zinc-blende CdTe (F-43m), Ge on Cd's site, net spin 0 μB at charge +2 and 1 μB at charge +1 by HSE06 (remark: such values missed their lab check) => emission bandwidth at 0 K for electron capture by a center of charge +2 0.18 eV